First-principles data

crystal & symmetry & system & method & remark & E$_f$(ε) − E$_f$(0) for charge state q = -1 with E$_F$ at the VBM, biaxial strain ε = -2% in the (001) plane, most favorable orientation [meV] & change in defect formation energy at -1% strain under uniaxial stress along [110] for charge state -1, most favorable orientation, Fermi level at the VBM [meV] \\
\hline
diamond cubic silicon & Fd$\bar{3}$m & nitrogen-vacancy complex ($\mathrm{Va_{Si}}$–$\mathrm{N_{Si}}$), ground-state structure at each charge state q & DFT-HSE06 & the spin is unsure; it may have changed its form & -1007 & -422 \\